We ran DFT (r2SCAN) on interstitial O in the SiO<sub>2</sub>/Si(111) interface region (0.7 Å into the Si from interface 2, bonded to 2 Si at charge 0 and to 2 Si at charge -2, E<sub>F</sub> at the Si VBM, vs. O<sub>2</sub> molecules) (remark: one site in one model; the defect moves or rebonds away from this site; not checked against measurements) and found that its formation energy (charge 0) is -3.34 eV.

We ran HSE06 on r2SCAN geometries on an O atom (bonded to 3 Ga; 3.04 Å from the defect) at an O vacancy (charge 0; the missing O was bonded to 3 Ga; nearest metals Ga at 1.5 Å, Ga at 1.8 Å, Ga at 2.4 Å, Zn at 3.2 Å and Ga at 3.5 Å) in gallium zinc oxide (amorphous, 5 Ga per 1 Zn) (remark: such values missed their lab check; a learned potential made the glass) and found that its quadrupole coupling C_Q of ¹⁷O is 5.72 MHz.

When the removal of one surface atom as H2O(g) on surface-hydroxylated (111)-oriented MgO with 13.1 OH/nm² in bridging positions, modified by adsorption of 2.2 HCl/nm² (lateral cell area of 0.92 nm²) is calculated with rev-vdW-DF2//r2SCAN+rVV10 (remark: not checked against measurements; an upper bound), the removal energy (at the easiest site found, with any ligands taken from the surface) is 0.87 eV.

When the reaction Rh(acac)(cod)* → Rh(CH3C(O)CHC(CH2)O)(cod)* + H* on Rh(111) precovered with 4.5 C2H5 per nm² (1.57 nm² cell, acac: acetylacetonate, cod: 1,5-cyclooctadiene) is calculated with optB88-vdW//rev-vdW-DF2 (remark: the same calculation in rev-vdW-DF2 missed its lab check on clean surfaces' barriers; it binds differently on the clean surface), the energy of the transition state less that on the clean surface, both relative to the gas is 2.24 eV.

When Cr on Si's site in Si2N2O (space group Cmc21) (charge -1, spin 3/2, about C1 symmetry, nucleus: Si with 1 O at 1.63 Å and 3 N at 1.68 to 1.74 Å, 3.17 Å from the atom with the most spin) is calculated with r2SCAN on HSE06 geometries, the net spin on the atom (in its Voronoi cell) is 0.011 electrons.

When an In atom (bonded to 5 O; to 6 O without the defect; 2.56 Å from the defect) at an O vacancy holding two H (charge 0; as two H on metals; the missing O was bonded to 4 In; nearest metals In at 2.1 Å, In at 2.2 Å, In at 2.4 Å, In at 2.6 Å and In at 3.8 Å) in amorphous In-Ga-Zn-O (In:Ga:Zn = 3:1:1) is calculated with LAK on r2SCAN geometries (remark: such values missed their lab check, which had only other elements; a learned potential made the glass; the structure isn't a minimum in HSE06), the quadrupole coupling C_Q of ¹¹⁵In is -190 MHz.

We ran TASK on interstitial C near the interface of amorphous HfO2 on amorphous InGaZn4O7 (1.1 Å into the amorphous InGaZn4O7 from interface 2, bonded to 3 O at charge +4, bonded to 1 In + 2 O at charge 0) (remark: one site in one model; one charge is only metastable; includes a wider rearrangement of the stack; the defect moves or rebonds away from this site; not converged with the cell's size; its depth differs with its charge; the same calculation in HSE06 missed its lab check) and found that its transition level above valence band of amorphous InGaZn4O7 (+2/+1) is 3.50 eV.

When the band of the Hf-O stretch of O bonded to Hf and Sn (one mode per cell) at the reacting site after the step Sn-O-H* + HfCl4 → Sn-O-HfCl3* + HCl (earlier: SnCl4 binds at O-H and loses Cl as HCl, then H2O replaces the grafted group's Cl with OH, releasing HCl (three times)) on (101)-oriented alpha-cristobalite SiO<sub>2</sub> with 4.9 Q3 Si-OH surface sites per nm² (lateral cell size 1.6 nm²) is calculated with r2SCAN+rVV10 (remark: the product may have lower forms; less sure, as it couples to atoms that were held), the share of the named motion in the band is 43 %.